{"compound": "underdense amorphous InGaZnO₄ of density 5.24 g/cm³", "system": "In atom (bonded to 5 O at 2.04 to 2.35 Å), defect-free, quenched sample 7", "method": "HSE06 on r2SCAN geometries", "remark": "such values missed their lab check, which had only other elements; a learned potential made the glass", "C_Q (e²qQ/h) of ¹¹⁵In [MHz]": 247}